When LaAu3Zn5 [P4mm] is calculated with r2SCAN, the cell volume per atom is 18.1 Å^3/atom.
We ran r2SCAN on Ac2InWO3N3 [R3] and found that its bulk modulus is 155 GPa.
We ran r2SCAN on Zr2Fe5SnB2 [P4/mbm] and found that its maximum local magnetic moment is 2.24 μB, its μ_0M_s is 0.00 T, its magnitude of the spin polarisation of the Fermi-level density of states is 0.00 % and its lowest energy among non-FM spin configurations, referenced to FM is -61 meV per magnetic atom.
When Ti4MoNi3 (310) [Cmcm] is calculated with PBEsol, the specific surface energy is 2.21 J m-2.
We ran HSE06+D3 on ReBr2Cl2 [P2/m] and found that its total magnetic moment per atom is 0.00 μ_B/atom.
We ran r2SCAN+rVV10 on Li16Ba3Te11 [P4/mmm] and found that its total magnetic moment per atom is 0.00 μ_B/atom.
When InSbO3 [Pnma] is calculated with r2SCAN+rVV10, the total magnetic moment per atom is 0.00 μ_B/atom.
We ran r2SCAN+rVV10 on RuIrSe4 [P21/m] and found that its density ρ is 8.82 g/cc, its decomposition energy (negative if stable) is 55 meV/atom, its cohesive energy is 4.61 eV per atom and its DOS(EF) is 0.17 per eV per atom.
We ran r2SCAN on NbPt3Si [P-4m2] and found that its cell volume per atom is 16.1 Å^3/atom.
We ran r2SCAN on In2RuO6 [P212121] and found that its formation energy from the elements is -1.37 eV per atom.
When NiFe3O5F [P21] is calculated with r2SCAN+U, the shear modulus is 77 GPa and the elastic modulus is 204 GPa.
When Rb2CdOF2 [Immm] is calculated with r2SCAN+rVV10, the density ρ is 4.77 g/cc and the cohesive energy is 3.45 eV per atom.
When MgTi3O4 [R3] is calculated with r2SCAN+U, the cell volume per atom is 11.3 Å^3/atom.
When HfTe (103) [I41md] is calculated with r2SCAN, the specific surface energy is 1.12 J m-2.
We ran r2SCAN on GdCo (21-30) [P63/mmc] and found that its specific surface energy is 1.33 J m-2.
We ran r2SCAN+rVV10 on the (010) surface of Cd3SeS2 [Cc] and found that its specific surface energy is 0.52 J m-2.
We ran r2SCAN+rVV10 on RhC2O5 [Pbam] and found that its cell volume per atom is 12.0 Å^3/atom.
When La2(Te2O4)(SO4)2 [P21/c] is calculated with r2SCAN+rVV10, the total magnetic moment per atom is 0.00 μ_B/atom.
We ran r2SCAN on Nb7Ru5In6Sn9 [Pmm2] (non-spin-polarized) and found that its formation energy from the elements is -0.07 eV per atom.
When K4NaBi11Fe12O38 [I-4m2] is calculated with r2SCAN+rVV10, the formation energy from the elements is -1.48 eV per atom.
We ran HSE06 on LiNd2RuO6 [P21/c] (remark: 4f levels left out) and found that its calculated minimum direct band gap is 2.55 eV.
We ran r2SCANh on Li2FeF4 [P4/mmm] and found that its total magnetic moment per atom is 0.00 μ_B/atom.
We ran r2SCAN on KAl2TaO6 [C2/m] (non-spin-polarized) and found that its cell volume per atom is 13.2 Å^3/atom.
We ran r2SCAN+rVV10 on the (221) surface plane of PH4Br (phosphonium bromide) [P4/nmm] and found that its specific surface energy is 0.33 J m-2.
We ran r2SCAN on TiMnCo4Ge2 (001) [Amm2] and found that its specific surface energy is 1.76 J m-2.
When KMnF6 [R-3] is calculated with r2SCAN, the cell volume per atom is 13.6 Å^3/atom.
When V2SnC MAX phase is calculated with PBEsol, the bulk modulus is 147 GPa.
When Ca2Y2MnFeZr2O12 [Cc] is calculated with r2SCAN, the shear modulus is 73 GPa and the elastic modulus is 191 GPa.
We ran r2SCAN on Y2Sc2ZrP3 [P21/m] (remark: the magnetic order is undecided) and found that its maximum local magnetic moment is 0.11 μB, its μ_0M_s is 0.03 T, its magnitude of the spin polarisation of the Fermi-level density of states is 0.00 % and its lowest energy among non-FM spin configurations, referenced to FM is 3 meV per magnetic atom.
We ran r2SCAN on WNiRu [P21/m] (remark: the magnetic order is undecided) and found that its maximum local magnetic moment is 0.37 μB, its μ_0M_s is 0.08 T, its magnitude of the spin polarisation of the Fermi-level density of states is 1 % and its lowest energy among non-FM spin configurations, referenced to FM is 0.0 meV per magnetic atom.
When Ir9Ge [P4/mmm] is calculated with a learned potential, on a structure that the potential relaxed and DFT didn't, the MLIP-relaxed volume (no DFT relaxation) is 14.01 Å^3/atom, the E_f (MLIP energy and geometry, not DFT-relaxed) is 0.043 eV per atom and the energy relative to competing phases from a machine-learning potential, on a geometry optimized with the potential but not with DFT is 110 meV/atom.
We ran r2SCAN+rVV10 on SiAs2Se7 [P1] and found that its density ρ is 4.17 g/cc, its decomposition energy (negative if stable) is 69 meV/atom and its cohesive energy is 3.14 eV per atom.